Simulation summary

r²SCAN+rVV10 gives NaNbO2 (space group No. 194) a mass density of 5.70 g/cm^3, an energy relative to the most stable decomposition products of -103 meV atom⁻¹ and an atomization energy per atom of 5.91 eV per atom.
r²SCAN predicts that Cs3TaNb2O6F6 (space group No. 7) has an average volume per atom of 17 Å^3/atom.
r²SCAN predicts that Be3SiO5 (space group No. 4) has a mass density of 3.03 g/cm^3 and an atomization energy per atom of 6.28 eV per atom.
HSE06 gives InAsS (space group Pnma) a computed VBM–CBM gap of 1.4 eV.
HSE06 gives HgZnS2 (space group No. 160) a computed direct band gap of 1.42 eV.
r²SCAN gives SrRh2B2 (space group No. 70) a heat of formation of -0.6 eV per atom.
r²SCAN gives RhBO3 (space group No. 167) (temperature: 300) a highest principal lattice thermal conductivity (LTC) at 300 K from an r2SCAN phonon BTE calculation of 65.65 W m-1 K-1, an isotropic average of the lattice thermal conductivity tensor at 300 K without isotopic disorder (phonon Boltzmann equation, r2SCAN meta-GGA) of 63.48 W m-1 K-1, a fractional four-phonon contribution to the inverse lifetime of heat-carrying phonons at 300 K from Boltzmann transport theory at the r2SCAN level of 3.0 %, a thermal-conductivity-weighted median phonon mean free path at 300 K from r2SCAN BTE calculations of 152.9 nm, a r2SCAN-BTE κ_l ∥ a at 300 K of 65.65 W m-1 K-1 and a κ_L along b at 300 K (r2SCAN, phonon BTE) of 65.65 W m-1 K-1.
r²SCAN+U predicts that NiCo2(AsO4)2 (space group No. 64) has a heat of formation of -1.4 eV per atom.
r²SCAN+rVV10, with independent particles gives Hg2Zn3Se3 (space group No. 25) (gap: HSE06) a thickness giving an optical density (OD) of 3 at a wavelength of 193 nm of 53 nm, a 193 nm refractive index (RI) of the film of 1.84 and a k_film(193 nm) of 2.01.
HSE06 predicts that Sb4B3N3Te3 (space group No. 143) (remark: without spin-orbit coupling) has a computed VBM–CBM gap of 0.3 eV.
Boltzmann equation in r²SCAN gives MgZnSi2N4 (space group No. 4) (temperature: 300, grain: 20) an average κ_L at 300 K (BTE, r2SCAN) of 38.08 W m-1 K-1, a lowest principal lattice thermal conductivity at 300 K from the phonon Boltzmann equation with r2SCAN force constants of 36.02 W m-1 K-1, a κ_ph anisotropy ratio (max/min, 300 K, r2SCAN-BTE) of 1.12, a mean phonon Γ/ω at 300 K (r2SCAN BTE) of 0.59 %, a Wigner coherence term as a fraction of the total lattice thermal conductivity at 300 K (r2SCAN, Boltzmann transport) of 0.62 % and a direction-averaged κ_L (r2SCAN, 300 K, 20 nm grains) of 5.3 W m-1 K-1.
r²SCAN+U predicts that Gd2CuMnO6 (space group No. 11) has a mass density of 7.81 g/cm^3 and an energy relative to the most stable decomposition products of -13 meV atom⁻¹.